Computed values

With PBEsol, we obtain for Ca1 F2 [No. 58] a shear modulus (Hill average) of 23.81 GPa, a Young's modulus (Hill average) of 63.97 GPa, a Poisson's ratio (Hill average) of 0.343, a longitudinal speed of sound in a polycrystal of 6.018 km/s and a transverse speed of sound in a polycrystal of 2.939 km/s. Experimentally, Ca1 F2 (Fm-3m) has a Young's modulus of 96 GPa and a Poisson's ratio of 0.28 (single crystal, typical value). Experimentally, Ca1 F2 (fluorite, Fm-3m) has a shear modulus of 44.4 GPa, a longitudinal speed of sound of 6.674 km/s (295.5 K, Hill average of single-crystal constants, pulse ultrasonic) and a transverse speed of sound of 3.659 km/s (298 K, Hill average of single-crystal constants, pulse ultrasonic).
Calculations on Mg4 O8 Pb1 Si1 [No. 216] with PBEsol yield a shear modulus (Hill average) of 67.67 GPa, a Young's modulus (Hill average) of 176.2 GPa, an elastic constant C11 of 216.6 GPa, an elastic constant C12 of 114.1 GPa and an elastic constant C44 of 81.53 GPa.